Calculated properties

formula, system, method, remark, "log10 of the number of barrier crossings per second per free site from the gas at 1 Torr, 200 °C", "log10 of the number of barrier crossings per second per free site from the gas at 1 Torr, 300 °C", "log10 of the number of barrier crossings per second per free site from the gas at 1 Torr, 400 °C", log10 of the rate coefficient in s⁻¹ for crossing the barrier out of the adsorbed state at 100 °C, log10 of the rate coefficient in s⁻¹ for crossing the barrier out of the adsorbed state at 200 °C, log10 of the rate coefficient in s⁻¹ for crossing the barrier out of the adsorbed state at 300 °C
a-InGaZnO4 with 6.9 OH/nm², "reaction O-SnMe(NMe2)2* + H2O → O-SnMe(NMe2)(OH)* + HNMe2 (co-reactant's ligand exchange; following O-H* + SnMe(NMe2)3 → O-SnMe(NMe2)2* + HNMe2; the grafted Sn is bonded to two O of the surface), 1.16 nm² cell", transition-state theory on RPBE//r2SCAN+rVV10, r2SCAN+rVV10 missed its lab check on barriers; a higher saddle may lie on the way; one patch of a glass that a learned potential made, 1.3, 1.3, 1.4, 7.5, 8.4, 9.0